DFT results

At the r2SCAN+SOC level, AlW [P4/nmm, no. 129] shows an average volume per atom of 15.3 Å^3/atom.
At the DFT (PBEsol) level, CoIr2Ru [I4/mmm, no. 139] shows an average volume per atom of 12.9 Å^3/atom.
According to r2SCAN meta-GGA, SnSiO4 [Cc] has an average volume per atom of 16.3 Å^3/atom.
At the DFT (PBEsol) level, SnAgSi2Te4 [P2/m, no. 10] shows an average volume per atom of 25.1 Å^3/atom.
At the HSE06 hybrid DFT level, MgCs2Br3Cl [Immm, no. 71] shows an average volume per atom of 35.9 Å^3/atom.
At the DFT (PBEsol) level, Ga4CuIr2Sr [R-3m, no. 166] shows an average volume per atom of 17.6 Å^3/atom.
At the rVV10 level, Pb2SrI2Br4 [Pm, no. 6] shows an average volume per atom of 38.4 Å^3/atom.
According to DFT (PBEsol), AlGa2In2N5 [C2, no. 5] has an average volume per atom of 12.7 Å^3/atom.
At the SevenNet-0 (machine-learned potential) level, BaSb2AlGaO7 [R3, no. 146] shows an average volume per atom of 18.2 Å^3/atom.
According to PET-OMAD-S+D3(BJ) (machine-learned potential), AlGa2B2P5 [Cm, no. 8] has an average volume per atom of 15.8 Å^3/atom.
At the r2SCAN meta-GGA level, Zn2Hg3MgCd2S8 [C2, no. 5] shows an average volume per atom of 23.7 Å^3/atom.
According to PET-OMAD-S (machine-learned potential), RhCaGeSi2 [I4mm, no. 107] has an average volume per atom of 17.5 Å^3/atom.